Simulation summary

When the (112̄0) face of CoCuSn₂ (space group P6̄m2) (4.0 Å film) is calculated with HSE12s, the calculated band gap is 0.00 eV. When a (112̄0)-cut slab of FrLuS₂ (about 8 Å thick (on the ordered crystal's own axes), with Rb for the outermost Fr) is calculated with HISS, the CBM depth below vacuum is 1.69 eV. When Sn₂AsTe (space group R3̄m) is calculated with DFT-PBEsol, the density of states N(E) averaged over approximately E_F ± 0.2 eV is 0.578 states/eV per atom, the avg. Fermi velocity v_F is 7.230 10⁵ m/s, the VRH shear modulus G is 14.31 GPa, the Hill-averaged Young's modulus is 39.71 GPa, the stiffness matrix element C11 is 76.39 GPa and the stiffness matrix element C12 is 46.68 GPa. When BeZnCuGaS4 (space group I-4) is calculated with DFT (LDA), the average electron effective mass is 0.21 m_e. When a neutral vacant Mg site (Va_Mg) (site 1 of 2) in Mg₄CdZnO₆ (space group C2/m) (24-atom cell) is calculated with r2SCAN+D3(BJ), the cell spin magnetic moment is 2 μB and the maximum local spin moment is 0.428 μB. When a neutral vacant Pd site (Va_Pd) (site 1 of 4) in ZrPd₉Sb₂ (space group P4/mmm) (24-atom cell, from the pure elements) is calculated with SOGGA11, the formation enthalpy is 1.84 eV. When a neutral Au vacancy (next to 6 Au, 4 Cu and 2 Ga) in Au6Cu3Ga2 (space group P-1) (33-atom cell) is calculated with MS-B86bl, the density of states N(E) averaged over approximately E_F ± 0.4 eV is 0.297 states/eV per atom. When a substitutional Ir impurity at the Pt site (Ir_Pt) (next to 3 Pd and 9 Pt) in Pt₆Pd₂Cu (space group P6̄m2) (16.7% Ir) is calculated with rVV10, the density of states N(E) averaged over approximately E_F ± 0.4 eV is 1.424 states/eV per atom. When the (11-20) surface of η-Ti3N2 (space group R-3m) (4.5 Å film) is calculated with DFT-r2SCAN, the surface energy γ is 2.80 J/m^2. When a substitutional N impurity at the O site (N_O) (next to 1 Hf, 2 La and 1 Sr) in SrLa₂HfO₆ (space group R3) (1 in 18) is calculated with DFT-HSE06, the substitution energy E_sub is 5.61 eV. When Co₃NiSiGe (space group Pmn2₁) is calculated with DFT-HSE06, the calculated band gap is 0.00 eV. We ran DFT-r2SCAN on neutral Pt on the B site (Pt_B) in PtNi₂B (space group Cmcm) (24-atom cell, from the pure elements) and found that its formation enthalpy is 3.83 eV.